Calculated properties

We ran CAM-B3LYP on KInTe (space group Cmcm) and found that its calculated direct gap E$_{g}$,dir is 2.518 eV. We ran WC on La3NbO7 (space group Cmcm) (+0.8% uniaxial strain along [010]) and found that its calculated direct gap E$_{g}$,dir is 3.165 eV. We ran r2SCAN meta-GGA on Ba$_{3}$As$_{2}$Sb (space group P$\bar{6}$2m) (-3.6% biaxial (10$\bar{1}$0) strain at constant perpendicular cell length) and found that its calculated direct gap E$_{g}$,dir is 0.617 eV. We ran HSE06 hybrid DFT on Sn$_{2}$BO$_{3}$Br (space group P321) and found that its calculated direct gap E$_{g}$,dir is 3.564 eV, its Voigt–Reuss–Hill shear modulus is 16.45 GPa, its polycrystalline Young's modulus (Hill) is 42.70 GPa, its elastic stiffness constant C$_{11}$ is 80.36 GPa, its elastic stiffness constant C$_{12}$ is 47.00 GPa and its elastic stiffness constant C$_{13}$ is 15.35 GPa. When SnWO$_{5}$ (space group C2) (under uniaxial strain of +3% in the [010] direction, other dimensions fixed) is calculated with M06-2X, the calculated direct gap E$_{g}$,dir is 7.237 eV. We ran GGA-PBEsol on LaBiO$_{2}$Te (space group P2$_{1}$/m) and found that its calculated direct gap E$_{g}$,dir is 1.806 eV. We ran HSE06@PBE on Na$_{3}$SeO$_{4}$F (space group I4/mcm) and found that its calculated direct gap E$_{g}$,dir is 5.817 eV. We ran B1WC on Ti2N2BrI (space group Pmm2) (on the lattice of Hf2N2BrI) and found that its calculated direct gap E$_{g}$,dir is 0.815 eV. We ran HSE06+D3(BJ) on C$_{6}$H$_{16}$O$_{4}$P$_{2}$ (space group P$\bar{1}$) and found that its calculated direct gap E$_{g}$,dir is 5.465 eV. When C3H6N8 (space group P-1) is calculated with DSH, the calculated direct gap E$_{g}$,dir is 7.038 eV. We ran HSE06 hybrid DFT on Li4SnSiS6 (space group Cm) and found that its calculated direct gap E$_{g}$,dir is 2.577 eV and its directionally averaged hole effective mass (harmonic mean) is 1.093 m₀. We ran GGA-PBEsol on NaScAg2Cl6 (space group R3) (at 6 GPa) and found that its calculated direct gap E$_{g}$,dir is 2.634 eV. We ran HSEsol on Ba$_{2}$YAgO$_{4}$ (space group P4/mmm) and found that its calculated direct gap E$_{g}$,dir is 3.246 eV. We ran GGA-PBEsol on InGa$_{4}$AlN$_{6}$ (space group P3) (ε_[0001] = -1%, uniaxial) and found that its calculated direct gap E$_{g}$,dir is 1.787 eV. We ran GGA-PBEsol on tetragonal strontium zirconium oxide (space group I4/mcm) (at 6 GPa) and found that its calculated direct gap E$_{g}$,dir is 3.804 eV. We ran HSE06 hybrid DFT on PbCdSe$_{2}$ (space group P6$_{3}$mc) and found that its calculated direct gap E$_{g}$,dir is 1.773 eV.